Computed values

| formula | symmetry | functional | result | expt. |
|---|---|---|---|---|
| cubic LaFeO3 | - | DFT-r2SCAN | calculated density 6.851 g cm⁻³; average nearest-neighbor distance 2.106 Å; unit cell dimension a 3.889 Å; average La-site bond length (6 nearest neighbors) 2.750 Å | LaFeO3 (orthorhombic perovskite, Pbnm setting, Pnma): density = 6.656 g/cm³ (X-ray density) |
| cubic TaNi2In | Fm-3m, No. 225 | DFT-PBEsol | calculated density 12.09 g cm⁻³; average nearest-neighbor distance 2.641 Å; unit cell dimension a 6.100 Å; average In-site bond length (8 nearest neighbors) 2.641 Å | - |
| orthorhombic InLa2 | Cmcm, No. 63 | DFT-PBEsol | calculated density 6.890 g cm⁻³; average nearest-neighbor distance 3.303 Å; unit cell dimension a 3.988 Å; unit-cell parameter b 17.24 Å; c-axis length 5.505 Å; average In-site bond length (12 nearest neighbors) 3.562 Å | - |
| cubic ScNi4Sb | F-43m, No. 216 | DFT-r2SCAN | calculated density 8.316 g cm⁻³; average nearest-neighbor distance 2.553 Å; unit cell dimension a 6.845 Å; average Sc-site bond length (16 nearest neighbors) 2.869 Å | - |
| ZrAu5P | P4/mmm | DFT-r2SCAN | calculated density 14.05 g cm⁻³; average nearest-neighbor distance 2.752 Å; unit cell dimension a 4.185 Å; c-axis length 7.471 Å; mean distance between the Au site and its first-shell neighbors 2.839 Å | - |
| tetragonal Ca2SbBr | P4/mmm, No. 123 | DFT-r2SCAN | calculated density 3.780 g cm⁻³; average nearest-neighbor distance 3.063 Å; unit cell dimension a 4.495 Å; c-axis length 6.125 Å; average Ca-site bond length (6 nearest neighbors) 3.140 Å | - |
| trigonal Cd3HgS3Se | P3m1, No. 156 | DFT-r2SCAN | calculated density 5.605 g cm⁻³; average nearest-neighbor distance 2.565 Å; unit cell dimension a 4.215 Å; c-axis length 13.73 Å; average Hg-site bond length (4 nearest neighbors) 2.574 Å | - |
| VMnAl | I4mm | DFT-r2SCAN | calculated density 5.833 g cm⁻³; average nearest-neighbor distance 2.449 Å; unit cell dimension a 2.943 Å; c-axis length 8.736 Å; average V-site bond length (13 nearest neighbors) 2.667 Å | - |